a free-standing (101) film of 5 cation layers cut from tetragonal (P42/nmc) ZrO2, indexed on a 3.6 × 3.6 × 5.2 Å cell, at +1.5% biaxial strain, bare / r2SCAN+rVV10 (remark: not checked against measurements; it may have no barrier to the lower form; only metastable) / mean bond length of O bound to 2 cations (at the surface): 2.05 Å / mean Bader charge of O bound to 2 cations (at the surface): -1.29 e / mean bond length of O bound to 3 cations (at the surface): 2.18 Å / mean Bader charge of O bound to 3 cations (at the surface): -1.35 e / mean bond length of O bound to 4 cations (at the surface): 2.22 Å / mean Bader charge of O bound to 4 cations (at the surface): -1.33 e
unsupported (211) nanosheet comprising 3 cationic layers of antipolar Pbca-Hf₀.₅Zr₀.₅O₂, indexed with a = 10.0 Å, b = 5.2 Å, c = 5.1 Å, alternating Hf/Zr layers, no adsorbates / r2SCAN+rVV10 (remark: not checked against measurements) / mean bond length of O bound to 2 cations (at the surface): 1.99 Å / mean Bader charge of O bound to 2 cations (at the surface): -1.26 e / mean bond length of O bound to 3 cations (at the surface): 2.16 Å / mean Bader charge of O bound to 3 cations (at the surface): -1.34 e / mean bond length of O bound to 4 cations (at the surface): 2.18 Å / mean Bader charge of O bound to 4 cations (at the surface): -1.35 e
vacuum-separated HfO₂ (001) slab containing 6 cation planes and constructed from the non-centrosymmetric orthorhombic structure (space group Pca2_1), biaxially strained by +1.5%, positive and negative faces capped with OH⁻ and H⁺ respectively, 1 of each per 27 Å² cell, polar axis [001] / r2SCAN+rVV10 (remark: not checked against measurements) / mean bond length of O bound to 2 cations (at the polarization's negative face): 2.01 Å / mean Bader charge of O bound to 2 cations (at the polarization's negative face): -1.24 e / mean bond length of O bound to 3 cations (at the polarization's negative face): 2.17 Å / mean Bader charge of O bound to 3 cations (at the polarization's negative face): -1.35 e / mean bond length of O bound to 4 cations (at the polarization's negative face): 2.17 Å / mean Bader charge of O bound to 4 cations (at the polarization's negative face): -1.33 e